According to r2SCAN meta-GGA, the (01-18) Hf4C3N surface (No. 166) has a r²SCAN ΔE_ads(H) of -0.275 eV.

According to r2SCAN meta-GGA, the (100) Hf2AlSi2 surface (No. 127) (slab: large) has a r²SCAN ΔE_ads(H) of -0.43 eV.

At the r2SCAN meta-GGA level, the (111) surface of L12 YPd3 (Pm-3m) shows a r²SCAN ΔE_ads(H) of -0.89 eV, a r²SCAN ΔE_ads(S) of -2.11 eV and a r²SCAN adsorption energy difference ΔE_H* − ΔE_S* of 1.21 eV.

At the r2SCAN meta-GGA level, the (001) surface of TiTa2B2 (P4/mbm) (slab: large) shows a r²SCAN ΔE_ads(H) of -1.257 eV.

According to r2SCAN meta-GGA, the (001) Hf3Pd3Al2 surface (No. 12) (slab: large) has a r²SCAN ΔE_ads(H) of -0.53 eV, a r²SCAN ΔE_ads(N) of -2.20 eV and a r²SCAN adsorption energy difference ΔE_H* − ΔE_N* of 1.67 eV.

At the r2SCAN meta-GGA level, the (10-11) BaAu2 surface (No. 191) (slab: large) shows a r²SCAN ΔE_ads(H) of 0.092 eV.

At the r2SCAN meta-GGA level, the (114) Pt4Zn3Ga surface (No. 139) (slab: large) shows a r²SCAN ΔE_ads(H) of -0.39 eV, a r²SCAN ΔE_ads(S) of -1.257 eV and a r²SCAN adsorption energy difference ΔE_H* − ΔE_S* of 0.87 eV.

At the r2SCAN meta-GGA level, the (210) surface of NbCuSi (Pnma) (slab: large) shows a r²SCAN ΔE_ads(H) of -0.55 eV, a r²SCAN ΔE_ads(S) of -2.18 eV and a r²SCAN adsorption energy difference ΔE_H* − ΔE_S* of 1.63 eV.

At the r2SCAN meta-GGA level, the (111) surface of W4Ni2C (Fd-3m) shows a r²SCAN ΔE_ads(H) of -0.92 eV.

At the r2SCAN meta-GGA level, the (10-10) BaFe4O7 surface (No. 176) shows a r²SCAN ΔE_ads(H) of 0.78 eV.

According to r2SCAN meta-GGA, the (10-10) CuSb surface (No. 194) has a r²SCAN ΔE_ads(H) of 0.489 eV.

According to r2SCAN meta-GGA, BaPdSn3 (No. 107) has a r²SCAN ΔE_ads(H) of 0.105 eV and a CO adsorption energy (r2SCAN) of -0.96 eV.

At the r2SCAN meta-GGA level, the (0001) Cu5Al surface (No. 189) shows a r²SCAN ΔE_ads(H) of -0.39 eV, a r²SCAN ΔE_ads(S) of -1.47 eV and a r²SCAN adsorption energy difference ΔE_H* − ΔE_S* of 1.08 eV.

At the r2SCAN meta-GGA level, the (113) Fe3Ni8 surface (No. 12) shows a r²SCAN ΔE_ads(H) of -0.65 eV, a r²SCAN ΔE_ads(S) of -2.11 eV and a r²SCAN adsorption energy difference ΔE_H* − ΔE_S* of 1.46 eV.

According to r2SCAN meta-GGA, the (10-10) α-Ti3SiC2 surface has a r²SCAN ΔE_ads(H) of -0.089 eV.

At the r2SCAN meta-GGA level, the (0001) Ba2Ni2Si surface (No. 166) shows a r²SCAN ΔE_ads(H) of -0.74 eV, a CH3 adsorption energy (r2SCAN) of -0.06 eV and a r²SCAN adsorption energy difference ΔE_H − ΔE_CH3 of -0.68 eV.

At the r2SCAN meta-GGA level, the (010) perovskite CaIrO3 surface shows a r²SCAN ΔE_ads(H) of -0.85 eV, a CO adsorption energy (r2SCAN) of -2.122 eV and a r²SCAN adsorption energy difference ΔE_H − ΔE_CO of 1.27 eV.

At the r2SCAN meta-GGA level, the (10-10) Hf2AlC MAX phase surface (slab: large) shows a r²SCAN ΔE_ads(H) of -0.98 eV.

According to r2SCAN meta-GGA, the (114) Pd4GeSi surface (No. 62) has a r²SCAN ΔE_ads(H) of -0.46 eV, a r²SCAN ΔE_ads(S) of -1.289 eV and a r²SCAN adsorption energy difference ΔE_H* − ΔE_S* of 0.83 eV.

According to r2SCAN meta-GGA, the (11-21) hexagonal Pd2Ge surface (No. 189) has a r²SCAN ΔE_ads(H) of -0.52 eV, a r²SCAN ΔE_ads(S) of -1.077 eV and a r²SCAN adsorption energy difference ΔE_H* − ΔE_S* of 0.55 eV.

At the r2SCAN meta-GGA level, the (01-11) α-Ta2C surface shows a r²SCAN ΔE_ads(H) of -1.47 eV, a r²SCAN ΔE_ads(Cl) of -2.66 eV and a r²SCAN adsorption energy difference ΔE_H* − ΔE_Cl* of 1.19 eV.

According to r2SCAN meta-GGA, the (10-11) Hf4N3 surface (No. 160) has a r²SCAN ΔE_ads(H) of -1.508 eV.

According to r2SCAN meta-GGA, Co2GaGe2 (No. 164) (remark: −0.27 eV on another face) has a r²SCAN ΔE_ads(H) of 0.002 eV.

At the r2SCAN meta-GGA level, Pd2ZrGe (P63/mmc) (slab: large) shows a r²SCAN ΔE_ads(H) of -0.72 eV.

According to r2SCAN meta-GGA, the (111) VNi6Al surface (No. 225) (slab: large) has a r²SCAN ΔE_ads(H) of -0.896 eV, a CO adsorption energy (r2SCAN) of -2.21 eV and a r²SCAN adsorption energy difference ΔE_H − ΔE_CO of 1.32 eV.

According to r2SCAN meta-GGA, the (10-10) ZrMn2 surface (No. 194) has a r²SCAN ΔE_ads(H) of -0.97 eV, a r²SCAN ΔE_ads(N) of -2.52 eV and a r²SCAN adsorption energy difference ΔE_H* − ΔE_N* of 1.55 eV.

At the r2SCAN meta-GGA level, NbW8 (No. 148) (slab: large) shows a r²SCAN ΔE_ads(H) of -0.94 eV, a r²SCAN ΔE_ads(Cl) of -2.17 eV and a r²SCAN adsorption energy difference ΔE_H* − ΔE_Cl* of 1.23 eV.

At the r2SCAN meta-GGA level, the (101) surface of NiPtSn4 (P4/mmm) (slab: large) shows a r²SCAN ΔE_ads(H) of 0.02 eV, a r²SCAN ΔE_ads(O) of 0.92 eV and a r²SCAN adsorption energy difference ΔE_H* − ΔE_O* of -0.90 eV.

According to r2SCAN meta-GGA, the (11-22) NiAs-type CuSn surface has a r²SCAN ΔE_ads(H) of 0.091 eV.

At the r2SCAN meta-GGA level, the (0001) Li3YCu8 surface (No. 160) (slab: large) shows a r²SCAN ΔE_ads(H) of -0.63 eV, a r²SCAN ΔE_ads(S) of -2.44 eV and a r²SCAN adsorption energy difference ΔE_H* − ΔE_S* of 1.81 eV.

According to r2SCAN meta-GGA, the (105) surface of Co2Pt3 (I4/mmm) has a r²SCAN ΔE_ads(H) of -0.55 eV, a r²SCAN ΔE_ads(S) of -1.659 eV and a r²SCAN adsorption energy difference ΔE_H* − ΔE_S* of 1.11 eV.

According to r2SCAN meta-GGA, the (131) Mn4FeGe surface (No. 65) (slab: large) has a r²SCAN ΔE_ads(H) of -0.84 eV, a r²SCAN ΔE_ads(N) of -1.63 eV and a r²SCAN adsorption energy difference ΔE_H* − ΔE_N* of 0.789 eV.